{"compound": "Li2AgAl(110)", "space_group": "#216", "system": "11.0 Å thick", "method": "PBEsol", "mean distance to the closest neighbouring atom [Å]": 2.630, "geometric slab thickness excluding atomic radii [Å]": 9.020, "smallest interatomic separation [Å]": 2.579}
{"compound": "ordered Ta0.6Nb0.4C", "space_group": "#12", "system": "Hf_Ta defect (site 2 of 2), 16.7% Hf doping", "method": "r2SCAN", "DOS within ~0.4 eV of E_F [states/eV per atom]": 0.315}
{"compound": "ordered Sn0.5Si0.5O2", "space_group": "#4", "method": "PBEsol", "Debye temperature from elastic constants [K]": 336.1}
{"compound": "ordered MgS0.75Te0.25", "space_group": "#6", "system": "Br_Te defect (site 2 of 2), sublattice concentration 1/4", "method": "r²SCAN+D3(BJ)-ATM", "net spin magnetic moment per cell [Bohr magnetons]": 1, "largest local magnetic moment (spin contribution) [Bohr magnetons]": 0.065}
{"compound": "MgCd2ZnSO3", "space_group": "#6", "method": "PBE", "frequency of the highest optical mode at Γ in the computed cell [cm⁻¹]": 467.7, "ΔH_mix relative to MgCd2ZnO4 (Amm2) and MgCd2ZnS4 (Amm2) [meV atom⁻¹]": 86.21}
{"compound": "ZrSeTe", "space_group": "P3m1", "system": "sheet, 3 layers", "method": "PBE+D3(BJ)", "energy of cleavage [J/m2]": 0.5}
{"compound": "hafnium dioxide (HfO2)", "space_group": "#137", "system": "(100) facet, 5.4 Å thick", "method": "PBE", "mean distance to the closest neighbouring atom [Å]": 2.084, "geometric slab thickness excluding atomic radii [Å]": 3.826, "smallest interatomic separation [Å]": 2.055}
{"compound": "ordered WSe1.5Te0.5", "space_group": "#11", "method": "optB86b-vdW", "average electron effective mass [m_e]": 0.55}
{"compound": "InGaSb2", "space_group": "P3m1", "system": "(11-20) surface, 11.1 Å film", "method": "PBE", "remark": "doubtful: it includes the strain energy of another functional's geometry", "surface energy γ [J/m2]": 0.3}
{"compound": "TiMoC2", "space_group": "R-3m", "method": "PBE", "mean atomic volume [A^3/atom]": 10}
{"compound": "MoAlB MAB phase(001)", "space_group": "#63", "system": "4.6 Å thick", "method": "PET-OMAD-S (machine-learned potential)", "surface energy γ [J/m2]": 2.8}
{"compound": "trigonal trimagnesium diantimonide", "system": "In_Mg defect (6-fold site), (0001)-oriented, in-plane biaxial strain of -1.5%, 1 of 27 sites doped", "method": "PBEsol", "lattice parameter a [Å]": 4.484, "lattice parameter c [Å]": 7.270, "average distance from the dopant site to its 6 nearest neighbors [Å]": 3.094, "relative change in volume per atom [%]": 0.585}
{"compound": "Co3Zn2O8", "space_group": "#186", "system": "Mg_Zn defect (4-fold site), sublattice concentration 1/4", "method": "r2SCAN", "lattice parameter a [Å]": 5.646, "lattice parameter c [Å]": 9.248, "average distance from the dopant site to its 4 nearest neighbors [Å]": 1.925, "relative change in volume per atom [%]": 0.171}
{"compound": "EuGa4", "space_group": "#139", "method": "PBEsol", "largest local magnetic moment (spin contribution) [Bohr magnetons]": 6.739}
{"compound": "monoclinic zirconium oxide(001)", "space_group": "#14", "system": "10.6 Å thick", "method": "LDA", "remark": "doubtful: it includes the strain energy of another functional's geometry", "surface energy γ [J/m2]": 1.8, "lab value": "ZrO2 (monoclinic, P21/c): mean surface energy 1.9 J/m² (surface enthalpy, derived from calorimetric data)"}
{"compound": "GeSi2N4(010)", "space_group": "#11", "system": "7.4 Å thick", "method": "PBEsol", "ionization potential (IP) [eV]": 5.9}